Relaxed structures from a DFT study of Ga on Al's site at the intrinsic stacking fault on (111) in AlN (F-43m)

They can include metastable forms, forms that only their symmetry keeps from distorting, and reference structures, such as a clean host or a free molecule. Many lattices were held, and may come from another functional. Learned potentials proposed many of the starting structures, and made any amorphous part.

A periodic cell with the fault and a point defect at one site (131 Al, 1 Ga and 132 N atoms), relaxed in r2SCAN:
264
Lattice="9.2651 -5.3492 0 0 10.6984 0 0 0 27.6933" pbc="T T T"
Al 4.633 -2.675 0.017
Al 7.722 -2.675 0.017
Al 0.001 0 0.017
Al 3.089 0 0.018
Al 6.178 -0.001 0.017
Al 1.545 2.674 0.017
Al 4.633 2.674 0.018
Al 7.721 2.674 0.017
Al 0.001 5.349 0.017
Al 3.089 5.349 0.017
Al 6.177 5.349 0.017
Al 1.545 8.024 0.017
N 4.633 -2.675 1.911
N 7.721 -2.676 1.911
N 0 -0.001 1.911
N 3.089 0 1.911
N 6.178 0 1.911
N 1.545 2.674 1.911
N 4.633 2.674 1.911
N 7.721 2.674 1.911
N 0 5.349 1.911
N 3.088 5.349 1.911
N 6.177 5.349 1.911
N 1.544 8.024 1.911
Al 6.177 -3.567 2.538
Al 1.545 -0.892 2.538
Al 4.633 -0.892 2.538
Al 7.721 -0.892 2.538
Al 0 1.783 2.538
Al 3.089 1.783 2.538
Al 6.177 1.783 2.538
Al 1.544 4.457 2.538
Al 4.632 4.457 2.538
Al 7.721 4.457 2.538
Al 0 7.132 2.538
Al 3.089 7.132 2.538
N 6.177 -3.567 4.431
N 1.545 -0.892 4.432
N 4.633 -0.892 4.431
N 7.721 -0.892 4.432
N 0 1.782 4.431
N 3.089 1.782 4.432
N 6.177 1.783 4.431
N 1.544 4.457 4.431
N 4.633 4.457 4.431
N 7.721 4.457 4.432
N 0 7.132 4.431
N 3.088 7.132 4.431
Al 7.721 -4.458 5.058
Al 3.089 -1.784 5.058
Al 6.177 -1.784 5.058
Al 1.545 0.891 5.058
Al 4.633 0.891 5.058
Al 7.721 0.891 5.058
Al 0 3.565 5.058
Al 3.088 3.566 5.058
Al 6.177 3.566 5.058
Al 1.544 6.24 5.058
Al 4.633 6.24 5.058
Al 0.001 8.915 5.058
N 7.721 -4.458 6.951
N 3.089 -1.784 6.951
N 6.177 -1.784 6.951
N 1.545 0.891 6.952
N 4.633 0.891 6.951
N 7.721 0.891 6.951
N 0 3.565 6.951
N 3.089 3.565 6.951
N 6.177 3.565 6.952
N 1.544 6.24 6.951
N 4.633 6.24 6.951
N 0.001 8.915 6.952
Al 7.721 -2.675 7.578
Al 0 -0.001 7.578
Al 3.089 -0.001 7.578
Al 6.177 -0.001 7.578
Al 1.545 2.674 7.578
Al 4.633 2.674 7.578
Al 7.722 2.674 7.578
Al 0 5.349 7.578
Al 3.089 5.349 7.578
Al 6.177 5.349 7.578
Al 1.545 8.023 7.578
Al 4.633 8.023 7.578
N 7.72 -2.675 9.471
N 0.001 -0.001 9.472
N 3.089 -0.001 9.472
N 6.177 -0.001 9.471
N 9.264 0 9.471
N 1.545 2.674 9.472
N 4.633 2.674 9.472
N 7.722 2.675 9.471
N 3.089 5.348 9.471
N 6.178 5.349 9.471
N 1.545 8.022 9.471
N 4.633 8.022 9.471
Al 6.177 -3.567 10.099
Al 4.633 -0.894 10.097
Al 7.721 -0.892 10.1
Al -0.001 1.783 10.097
Al 3.089 1.782 10.099
Al 6.179 1.783 10.097
Al 1.543 4.458 10.097
Al 4.634 4.458 10.097
Al 7.722 4.457 10.1
Al 0.001 7.132 10.099
Al 3.089 7.131 10.1
Al 1.545 9.805 10.098
N 6.178 -3.567 11.993
N 9.263 -3.566 11.99
N 4.634 -0.895 11.99
N 7.721 -0.892 11.995
N 3.089 1.782 11.996
N 6.181 1.784 11.99
N 1.542 4.459 11.99
N 4.636 4.459 11.99
N 7.722 4.457 11.995
N 0.001 7.132 11.993
N 3.089 7.131 11.995
N 1.545 9.803 11.99
Al 7.721 -4.458 12.621
Al 3.089 -1.783 12.621
Al 6.178 -1.785 12.621
Al 1.541 0.888 12.613
Al 4.638 0.888 12.612
Al 7.723 0.891 12.621
Al 0.001 3.565 12.621
Al 3.089 3.571 12.612
Al 6.177 3.565 12.621
Al 1.544 6.241 12.621
Al 4.634 6.241 12.621
Al 0.001 8.914 12.621
N 3.089 -1.782 14.507
N 6.182 -1.788 14.506
N 1.504 0.867 14.489
N 4.676 0.867 14.489
N 7.728 0.89 14.506
N 0.002 3.565 14.507
N 3.089 3.614 14.488
N 6.176 3.565 14.507
N 9.262 3.562 14.506
N 1.544 6.246 14.506
N 4.636 6.246 14.506
N 7.717 6.239 14.506
Al 6.178 -3.566 15.125
Al 9.257 -3.567 15.125
Al 4.639 -0.9 15.125
Al 7.723 -0.892 15.123
Ga 3.09 1.783 15.135
Al 6.188 1.782 15.125
Al 1.541 4.466 15.125
Al 4.638 4.466 15.125
Al 7.721 4.457 15.124
Al 0.002 7.132 15.125
Al 3.09 7.133 15.123
Al 1.54 9.799 15.125
N 6.178 -3.567 17.01
N 1.544 -0.892 17.011
N 4.635 -0.892 17.01
N 7.723 -0.893 17.009
N 0.001 1.782 17.01
N 6.178 1.782 17.01
N 1.546 4.458 17.01
N 4.633 4.458 17.011
N 7.721 4.457 17.009
N 0.001 7.132 17.01
N 3.089 7.133 17.009
N 3.089 1.783 17.071
Al 3.09 -1.782 17.627
Al 6.179 -1.784 17.628
Al 1.537 0.887 17.64
Al 4.641 0.886 17.64
Al 7.723 0.89 17.628
Al 0.002 3.565 17.627
Al 3.089 3.575 17.64
Al 6.177 3.565 17.628
Al 1.545 6.242 17.628
Al 4.633 6.242 17.628
Al 7.721 6.239 17.628
Al 0 8.915 17.628
N 3.089 -1.782 19.522
N 6.179 -1.784 19.522
N 1.542 0.889 19.531
N 4.637 0.889 19.531
N 7.722 0.891 19.522
N 0.002 3.565 19.521
N 3.089 3.57 19.531
N 6.177 3.565 19.522
N 1.545 6.241 19.522
N 4.633 6.241 19.522
N 7.721 6.239 19.522
N 0 8.915 19.522
Al 4.634 -2.674 20.149
Al 7.722 -2.676 20.149
Al 7.721 2.674 20.149
Al 0.002 5.349 20.149
Al 6.176 5.349 20.149
Al 1.545 8.025 20.149
Al 3.089 -0.001 20.153
Al 6.18 -0.002 20.153
Al 1.545 2.674 20.153
Al 4.634 2.674 20.153
Al 9.263 5.347 20.153
Al 3.089 5.352 20.153
N 4.634 -2.674 22.043
N 7.722 -2.676 22.043
N 3.089 0 22.046
N 6.179 -0.001 22.046
N 1.545 2.674 22.046
N 4.634 2.674 22.046
N 7.721 2.674 22.043
N 0.001 5.349 22.043
N 6.177 5.349 22.043
N 3.089 5.351 22.046
N 1.545 8.024 22.043
N -0.001 10.697 22.046
Al 6.178 -3.566 22.67
Al 1.545 -0.892 22.672
Al 4.634 -0.892 22.672
Al 7.723 -0.893 22.671
Al 0.001 1.782 22.672
Al 3.089 1.783 22.673
Al 6.178 1.782 22.672
Al 1.545 4.458 22.672
Al 4.633 4.458 22.672
Al 7.72 4.457 22.672
Al 0.001 7.132 22.67
Al 3.089 7.133 22.671
N 6.177 -3.567 24.564
N 1.545 -0.892 24.565
N 4.634 -0.892 24.565
N 7.722 -0.892 24.564
N 0.001 1.782 24.565
N 3.089 1.783 24.566
N 6.178 1.783 24.565
N 1.545 4.458 24.565
N 4.633 4.458 24.565
N 7.721 4.457 24.565
N 0.001 7.132 24.564
N 3.089 7.133 24.565
Al 7.721 -4.458 25.191
Al 3.089 -1.783 25.192
Al 6.178 -1.784 25.191
Al 1.545 0.891 25.192
Al 4.634 0.891 25.192
Al 7.722 0.891 25.191
Al 0.001 3.566 25.191
Al 3.089 3.566 25.192
Al 6.177 3.566 25.192
Al 1.545 6.241 25.191
Al 4.633 6.241 25.191
Al 0.001 8.915 25.191
N 7.721 -4.458 27.084
N 3.089 -1.783 27.084
N 6.178 -1.784 27.084
N 1.545 0.891 27.085
N 4.634 0.891 27.085
N 7.722 0.891 27.084
N 0.001 3.566 27.084
N 3.089 3.566 27.084
N 6.177 3.566 27.084
N 1.545 6.241 27.084
N 4.633 6.241 27.084
N 0.001 8.915 27.084

A periodic cell with the fault and a point defect at one site (131 Al, 1 Ga and 132 N atoms), relaxed in r2SCAN:
264
Lattice="9.2651 -5.3492 0 0 10.6984 0 0 0 27.6933" pbc="T T T"
Al 4.633 -2.674 0.017
Al 7.722 -2.674 0.017
Al 0.001 0 0.017
Al 3.089 0 0.017
Al 6.178 0 0.017
Al 1.545 2.675 0.017
Al 4.634 2.675 0.017
Al 7.722 2.675 0.017
Al 0.001 5.349 0.017
Al 3.089 5.349 0.017
Al 6.178 5.35 0.017
Al 1.545 8.024 0.017
N 4.633 -2.674 1.911
N 7.722 -2.674 1.911
N 0.001 0 1.91
N 3.089 0 1.91
N 6.178 0 1.911
N 1.545 2.675 1.91
N 4.634 2.675 1.911
N 7.722 2.675 1.911
N 0.001 5.349 1.911
N 3.089 5.349 1.911
N 6.178 5.35 1.911
N 1.545 8.024 1.911
Al 6.177 -3.566 2.538
Al 1.545 -0.891 2.537
Al 4.633 -0.891 2.537
Al 7.722 -0.891 2.538
Al 0.001 1.783 2.537
Al 3.089 1.783 2.537
Al 6.178 1.784 2.538
Al 1.545 4.458 2.538
Al 4.634 4.458 2.538
Al 7.722 4.458 2.537
Al 0.001 7.132 2.538
Al 3.089 7.132 2.538
N 6.177 -3.566 4.432
N 1.545 -0.891 4.431
N 4.633 -0.891 4.431
N 7.722 -0.891 4.432
N 0.001 1.783 4.431
N 3.089 1.784 4.431
N 6.178 1.784 4.432
N 1.545 4.457 4.431
N 4.634 4.458 4.432
N 7.722 4.458 4.431
N 0.001 7.132 4.432
N 3.089 7.132 4.432
Al 7.722 -4.457 5.058
Al 3.089 -1.783 5.058
Al 6.177 -1.782 5.058
Al 1.545 0.892 5.057
Al 4.634 0.892 5.058
Al 7.722 0.892 5.059
Al 0.001 3.566 5.058
Al 3.09 3.566 5.058
Al 6.179 3.567 5.058
Al 1.545 6.24 5.058
Al 4.634 6.241 5.059
Al 0.001 8.916 5.058
N 7.722 -4.457 6.951
N 3.089 -1.783 6.951
N 6.175 -1.781 6.951
N 1.545 0.892 6.951
N 4.633 0.893 6.951
N 7.722 0.892 6.953
N 0 3.566 6.951
N 3.09 3.566 6.951
N 6.18 3.568 6.951
N 1.545 6.238 6.951
N 4.634 6.241 6.953
N 0.001 8.915 6.951
Al 4.632 -2.674 7.579
Al 7.719 -2.673 7.575
Al 0.001 0 7.576
Al 3.089 0 7.576
Al 6.177 0.001 7.579
Al 1.545 2.675 7.576
Al 4.636 2.676 7.575
Al 7.723 2.675 7.579
Al 0.001 5.348 7.579
Al 3.089 5.348 7.579
Al 6.179 5.35 7.579
Al 1.545 8.021 7.576
N 4.631 -2.674 9.474
N 7.716 -2.671 9.467
N 0.001 0.001 9.471
N 3.088 0 9.471
N 6.175 0.002 9.474
N 1.545 2.674 9.471
N 4.639 2.678 9.467
N 7.724 2.676 9.474
N 0 5.347 9.474
N 3.089 5.347 9.474
N 6.179 5.351 9.474
N 1.545 8.017 9.467
Al 6.176 -3.564 10.101
Al 9.26 -3.563 10.088
Al 4.631 -0.89 10.102
Al 7.719 -0.891 10.101
Al 3.095 1.786 10.088
Al 6.179 1.785 10.101
Al 1.545 4.455 10.102
Al 4.636 4.458 10.101
Al 7.723 4.459 10.102
Al 0.001 7.13 10.101
Al 3.088 7.13 10.101
Al 1.545 9.8 10.088
N 9.22 -3.54 11.973
N 4.631 -0.891 11.997
N 7.716 -0.888 11.995
N 3.134 1.809 11.973
N 6.183 1.785 11.995
N 1.544 4.455 11.997
N 4.638 4.462 11.995
N 7.723 4.458 11.997
N -0.001 7.125 11.995
N 3.089 7.125 11.995
N 6.171 7.134 11.995
N 1.545 9.754 11.973
Al 6.175 -1.783 12.624
Al 9.259 -1.774 12.623
Ga 1.544 0.891 12.618
Al 4.644 0.892 12.623
Al 7.721 0.891 12.624
Al 3.095 3.575 12.623
Al 6.178 3.567 12.624
Al 9.261 3.556 12.623
Al 1.544 6.239 12.624
Al 4.633 6.24 12.624
Al 7.71 6.241 12.623
Al 3.093 8.905 12.623
N 7.72 -4.457 14.508
N 6.176 -1.783 14.509
N 4.633 0.892 14.508
N 7.721 0.891 14.508
N -0.001 3.565 14.508
N 3.089 3.565 14.508
N 6.178 3.566 14.509
N 1.544 6.239 14.508
N 4.632 6.24 14.508
N 0.001 8.914 14.508
N 3.088 8.914 14.508
N 1.544 0.891 14.56
Al 6.176 -3.566 15.126
Al 9.258 -3.563 15.135
Al 4.631 -0.892 15.126
Al 7.72 -0.892 15.126
Al 3.095 1.786 15.135
Al 6.178 1.783 15.126
Al 1.544 4.456 15.126
Al 4.633 4.458 15.126
Al 7.722 4.458 15.126
Al 0 7.13 15.126
Al 3.088 7.131 15.126
Al 1.544 9.799 15.135
N 6.176 -3.567 17.011
N 9.262 -3.565 17.017
N 4.632 -0.892 17.011
N 7.721 -0.892 17.011
N 3.091 1.784 17.017
N 6.177 1.783 17.011
N 1.544 4.457 17.011
N 4.633 4.457 17.011
N 7.721 4.457 17.011
N 0 7.131 17.011
N 3.088 7.131 17.011
N 1.544 9.803 17.017
Al 6.177 -1.784 17.628
Al 1.544 0.891 17.628
Al 4.634 0.891 17.63
Al 7.721 0.891 17.628
Al 0 3.567 17.63
Al 3.089 3.567 17.63
Al 6.177 3.566 17.628
Al 1.544 6.24 17.628
Al 4.633 6.24 17.628
Al 7.72 6.24 17.631
Al -0.001 8.914 17.631
Al 3.089 8.914 17.63
N 3.089 -1.784 19.523
N 6.177 -1.784 19.522
N 1.544 0.891 19.523
N 4.633 0.891 19.524
N 7.721 0.891 19.522
N 0 3.566 19.524
N 3.089 3.566 19.523
N 6.177 3.566 19.522
N 1.544 6.241 19.522
N 4.633 6.24 19.522
N 7.72 6.24 19.524
N -0.001 8.914 19.524
Al 4.633 -2.675 20.15
Al 7.721 -2.675 20.15
Al 0 -0.001 20.15
Al 3.089 0 20.15
Al 6.177 -0.001 20.15
Al 1.544 2.674 20.15
Al 4.633 2.674 20.15
Al 7.721 2.674 20.15
Al 0 5.349 20.15
Al 3.088 5.349 20.15
Al 6.176 5.348 20.15
Al 1.544 8.023 20.15
N 4.633 -2.675 22.043
N 7.721 -2.675 22.043
N 0 0 22.044
N 3.089 0 22.044
N 6.178 0 22.043
N 1.545 2.674 22.044
N 4.633 2.674 22.043
N 7.721 2.674 22.044
N 0.001 5.349 22.043
N 3.089 5.349 22.043
N 6.177 5.349 22.043
N 1.545 8.024 22.043
Al 6.177 -3.566 22.671
Al 1.545 -0.892 22.671
Al 4.633 -0.892 22.671
Al 7.722 -0.892 22.671
Al 0.001 1.783 22.671
Al 3.089 1.783 22.671
Al 6.177 1.783 22.671
Al 1.545 4.457 22.671
Al 4.633 4.457 22.671
Al 7.721 4.457 22.671
Al 0 7.132 22.671
Al 3.089 7.132 22.671
N 6.177 -3.566 24.564
N 1.545 -0.891 24.564
N 4.633 -0.891 24.564
N 7.722 -0.892 24.564
N 0.001 1.783 24.564
N 3.089 1.783 24.564
N 6.178 1.783 24.564
N 1.545 4.458 24.564
N 4.633 4.458 24.564
N 7.722 4.458 24.564
N 0.001 7.132 24.564
N 3.089 7.132 24.564
Al 7.722 -4.458 25.191
Al 3.089 -1.783 25.191
Al 6.177 -1.783 25.191
Al 1.545 0.892 25.191
Al 4.633 0.892 25.191
Al 7.722 0.892 25.191
Al 0.001 3.566 25.191
Al 3.089 3.566 25.191
Al 6.177 3.566 25.191
Al 1.545 6.241 25.191
Al 4.633 6.241 25.191
Al 0.001 8.915 25.191
N 7.722 -4.457 27.084
N 3.089 -1.783 27.084
N 6.178 -1.783 27.084
N 1.545 0.892 27.084
N 4.634 0.892 27.084
N 7.722 0.892 27.084
N 0.001 3.566 27.084
N 3.089 3.566 27.084
N 6.178 3.566 27.084
N 1.545 6.241 27.084
N 4.633 6.241 27.084
N 0.001 8.916 27.084

A periodic cell with the fault and a point defect at one site (131 Al, 1 Ga and 132 N atoms), relaxed in r2SCAN:
264
Lattice="9.2651 -5.3492 0 0 10.6984 0 0 0 27.6933" pbc="T T T"
Al 4.635 -2.675 0.017
Al 7.723 -2.675 0.018
Al 0.001 0 0.018
Al 3.09 0 0.018
Al 6.179 -0.001 0.017
Al 1.546 2.674 0.018
Al 4.634 2.674 0.018
Al 7.722 2.674 0.017
Al 0.002 5.349 0.017
Al 3.09 5.349 0.017
Al 6.178 5.349 0.017
Al 1.546 8.024 0.018
N 4.634 -2.675 1.911
N 7.722 -2.675 1.911
N 0.001 -0.001 1.912
N 3.089 -0.001 1.911
N 6.178 -0.001 1.911
N 1.545 2.674 1.912
N 4.633 2.674 1.911
N 7.722 2.674 1.911
N 0.001 5.349 1.911
N 3.089 5.349 1.911
N 6.178 5.349 1.911
N 1.545 8.023 1.912
Al 6.178 -3.567 2.538
Al 1.545 -0.892 2.539
Al 4.634 -0.892 2.538
Al 7.722 -0.892 2.538
Al 0.001 1.782 2.539
Al 3.089 1.782 2.539
Al 6.178 1.782 2.538
Al 1.545 4.457 2.538
Al 4.634 4.457 2.538
Al 7.722 4.457 2.538
Al 0.001 7.132 2.538
Al 3.09 7.132 2.538
N 6.177 -3.567 4.432
N 1.545 -0.892 4.432
N 4.633 -0.893 4.432
N 7.721 -0.892 4.432
N 0.001 1.782 4.432
N 3.089 1.782 4.432
N 6.177 1.782 4.432
N 1.545 4.457 4.432
N 4.633 4.457 4.432
N 7.721 4.457 4.432
N 0 7.131 4.432
N 3.089 7.131 4.432
Al 7.721 -4.459 5.059
Al 3.089 -1.784 5.059
Al 6.177 -1.784 5.058
Al 1.545 0.89 5.059
Al 4.633 0.89 5.059
Al 7.721 0.891 5.058
Al 0 3.565 5.059
Al 3.089 3.565 5.059
Al 6.177 3.565 5.058
Al 1.545 6.24 5.059
Al 4.633 6.24 5.058
Al 0 8.914 5.059
N 6.176 -1.784 6.952
N 1.544 0.89 6.952
N 4.632 0.89 6.952
N 7.721 0.89 6.951
N 0 3.565 6.952
N 3.088 3.565 6.952
N 6.176 3.565 6.952
N 1.544 6.239 6.952
N 4.632 6.239 6.951
N 7.721 6.239 6.952
N 0 8.914 6.952
N 3.088 8.914 6.952
Al 7.721 -2.676 7.578
Al 3.088 -0.001 7.579
Al 6.177 -0.001 7.578
Al 1.544 2.673 7.579
Al 4.632 2.673 7.578
Al 7.721 2.673 7.578
Al 0 5.348 7.578
Al 3.088 5.348 7.578
Al 6.177 5.348 7.578
Al 1.544 8.023 7.578
Al 4.632 8.022 7.578
Al 0 10.697 7.579
N 7.72 -2.676 9.472
N 3.088 -0.002 9.473
N 6.176 -0.001 9.472
N 1.543 2.673 9.473
N 4.632 2.673 9.472
N 7.72 2.673 9.472
N -0.001 5.348 9.472
N 3.088 5.347 9.472
N 6.176 5.348 9.472
N 1.544 8.022 9.472
N 4.632 8.022 9.472
N 0 10.697 9.473
Al 4.632 -0.893 10.099
Al 7.72 -0.893 10.099
Al -0.001 1.782 10.1
Al 3.088 1.781 10.1
Al 6.176 1.782 10.099
Al 1.543 4.456 10.099
Al 4.632 4.456 10.099
Al 7.72 4.456 10.099
Al -0.001 7.131 10.099
Al 3.088 7.13 10.099
Al 6.176 7.131 10.099
Al 1.543 9.805 10.1
N 4.632 -0.893 11.992
N 7.72 -0.893 11.993
N -0.001 1.782 11.994
N 3.087 1.782 11.994
N 6.176 1.782 11.993
N 1.543 4.457 11.992
N 4.632 4.457 11.993
N 7.719 4.456 11.992
N -0.001 7.13 11.993
N 3.088 7.13 11.993
N 6.176 7.131 11.993
N 1.543 9.806 11.995
Al 6.176 -1.785 12.621
Al 9.264 -1.783 12.619
Al 1.543 0.89 12.622
Al 4.633 0.889 12.619
Al 7.72 0.89 12.621
Al 3.088 3.566 12.619
Al 6.176 3.565 12.621
Al 9.263 3.564 12.619
Al 1.543 6.239 12.621
Al 4.632 6.239 12.621
Al 7.719 6.239 12.619
Al 3.089 8.913 12.619
N 6.177 -1.785 14.506
N 1.543 0.89 14.509
N 4.635 0.889 14.502
N 7.72 0.89 14.504
N -0.001 3.568 14.502
N 3.088 3.568 14.502
N 6.176 3.565 14.506
N 9.262 3.563 14.502
N 1.544 6.24 14.505
N 4.632 6.24 14.504
N 7.718 6.238 14.502
N 3.09 8.912 14.502
Al 9.26 -3.565 15.115
Al 4.632 -0.893 15.122
Al 7.72 -0.892 15.123
Al 3.092 1.784 15.115
Al 6.177 1.782 15.123
Al 9.264 1.781 15.123
Al 1.544 4.457 15.122
Al 4.632 4.457 15.123
Al 7.72 4.456 15.122
Al 3.089 7.13 15.123
Al 6.176 7.131 15.123
Al 1.543 9.801 15.115
N 9.223 -3.542 16.993
N 4.632 -0.892 17.008
N 7.717 -0.888 17.008
N 3.13 1.806 16.993
N 6.182 1.783 17.008
N 9.263 1.777 17.008
N 1.544 4.457 17.008
N 4.636 4.461 17.008
N 7.721 4.457 17.008
N 3.09 7.127 17.008
N 6.172 7.133 17.008
N 1.544 9.758 16.993
Al 6.177 -1.784 17.625
Al 9.261 -1.774 17.627
Ga 1.544 0.891 17.641
Al 4.643 0.889 17.627
Al 7.721 0.891 17.626
Al 3.092 3.575 17.627
Al 6.176 3.565 17.625
Al 9.259 3.557 17.627
Al 1.544 6.24 17.625
Al 4.633 6.24 17.626
Al 7.711 6.239 17.627
Al 3.095 8.907 17.627
N 3.091 -1.783 19.522
N 6.179 -1.785 19.52
N 4.634 0.889 19.522
N 7.722 0.891 19.521
N 0.002 3.567 19.522
N 3.088 3.567 19.522
N 6.176 3.565 19.52
N 9.264 3.566 19.522
N 1.545 6.242 19.52
N 4.634 6.24 19.521
N 7.721 6.238 19.522
N 1.545 0.892 19.587
Al 4.635 -2.675 20.149
Al 7.724 -2.676 20.148
Al 6.179 -0.002 20.149
Al 4.632 2.673 20.147
Al 7.72 2.673 20.149
Al 6.176 5.347 20.149
Al 0.002 5.351 20.149
Al 3.089 5.351 20.149
Al 1.545 8.025 20.147
Al 3.097 -0.005 20.162
Al 1.545 2.684 20.162
Al 9.258 5.344 20.163
N 4.635 -2.675 22.043
N 7.724 -2.675 22.042
N 6.179 -0.001 22.043
N 4.633 2.674 22.042
N 7.721 2.674 22.043
N 6.177 5.348 22.043
N 0.002 5.35 22.043
N 3.089 5.35 22.043
N 1.546 8.025 22.042
N 3.094 -0.002 22.053
N 1.546 2.679 22.054
N 9.263 5.347 22.054
Al 6.179 -3.567 22.67
Al 1.546 -0.892 22.674
Al 4.637 -0.894 22.675
Al 7.724 -0.892 22.67
Al 0.001 1.783 22.675
Al 3.09 1.783 22.675
Al 6.177 1.782 22.67
Al 1.546 4.461 22.675
Al 4.633 4.457 22.67
Al 7.719 4.456 22.675
Al 0.001 7.133 22.67
Al 3.09 7.133 22.67
N 6.179 -3.567 24.563
N 1.546 -0.892 24.567
N 4.636 -0.893 24.567
N 7.724 -0.892 24.564
N 0.002 1.783 24.568
N 3.09 1.783 24.568
N 6.178 1.782 24.563
N 1.546 4.46 24.567
N 4.633 4.457 24.564
N 7.721 4.456 24.567
N 0.002 7.133 24.564
N 3.09 7.133 24.563
Al 7.722 -4.458 25.192
Al 3.091 -1.783 25.192
Al 6.18 -1.784 25.192
Al 1.546 0.891 25.193
Al 4.635 0.891 25.192
Al 7.723 0.891 25.19
Al 0.002 3.566 25.192
Al 3.09 3.566 25.192
Al 6.177 3.565 25.192
Al 1.546 6.242 25.192
Al 4.634 6.241 25.19
Al 0.001 8.915 25.192
N 7.722 -4.458 27.085
N 3.09 -1.784 27.085
N 6.179 -1.784 27.085
N 1.546 0.891 27.086
N 4.634 0.891 27.085
N 7.723 0.891 27.083
N 0.002 3.566 27.085
N 3.09 3.566 27.085
N 6.178 3.565 27.085
N 1.546 6.241 27.085
N 4.634 6.24 27.083
N 0.001 8.915 27.085
